{"compound": "B3 AlAs", "method": "MS2", "electron effective mass [m₀]": 0.32, "experiment": "electron mass 0.35 m_e (zincblende, X minimum)"}
{"compound": "Ti4SeS7", "system": "sheet, +0.75% uniaxial strain along a shortest lattice vector", "method": "GFN1-xTB (tight binding)", "remark": "doubtful: the cells may differ in a second way, such as a distortion that only some of them made, so their differences needn't come from the stated change", "calculated smallest valence-to-conduction band gap at the same k-point [eV]": 0.468}
{"compound": "GeSb2SeTe3", "system": "sheet", "method": "HSE06@PBE", "calculated band gap E_g [eV]": 0.52}
{"compound": "HfTaC2", "space_group": "Pm, monoclinic", "system": "sheared by +4.5% between the [001] and [010] axes", "method": "PET-MAD-S 1.6 (machine-learned potential)", "elastic strain energy [meV/atom]": 14.68, "shear stress τ [GPa]": 9.028}